Simulation summary

## monoclinic ruthenium vanadium oxide (Ru₂VO₆) in P2₁, no. 4
r2SCAN+U results
enthalpy of formation: -1.67 eV atom⁻¹

## monoclinic titanium tantalum nitride (TiTa₃N₆) in P2₁/c, no. 14
r²SCAN results
enthalpy of formation: -1.35 eV atom⁻¹

## tetragonal nickel palladium indium telluride (NiPd₆InTe) in P4/mmm, no. 123
r²SCAN results
enthalpy of formation: -0.32 eV atom⁻¹

## triclinic silver titanium niobium oxide (AgTiNbO₅) in P1̄, no. 2
r2SCAN+rVV10 results
enthalpy of formation: -2.59 eV atom⁻¹

## Sr2Mg3O5 in C2/m
r²SCAN results
enthalpy of formation: -2.90 eV atom⁻¹

## orthorhombic beryllium aluminum tin nitride (BeAl₂Sn₂N₄) in Pmc2₁, no. 26
r2SCAN+rVV10 results
enthalpy of formation: -0.93 eV atom⁻¹

## monoclinic tin molybdenum oxide (SnMoO₅) in P2₁/c, no. 14
r2SCAN+rVV10 results
enthalpy of formation: -1.99 eV atom⁻¹

## Ti2SnO5 in P21/c
r2SCAN+rVV10 results
enthalpy of formation: -2.88 eV atom⁻¹